Compound & Functional & Bulk modulus [GPa] \\
\hline
cubic perovskite LaTiO3 & r2SCAN & 200 \\